| compound | method | remark | common logarithm of an upper bound to k in s⁻¹ at 300 °C, N2 bath gas at 100 Pa |
|---|---|---|---|
| gas-phase reaction CH2CNCCH → CHCNC + CH2 | a collision-limit estimate on CCSD(T)//PBE0-D3(BJ) with Lindemann falloff | not checked against measurements; the products need a change of spin | -17.5 |
| gas-phase reaction CH2CCHCHCHCCH → CH2CCCHCHCCH + H | a collision-limit estimate on ωB97M-V//PBE0-D3(BJ) with Lindemann falloff | not checked against measurements | -15.7 |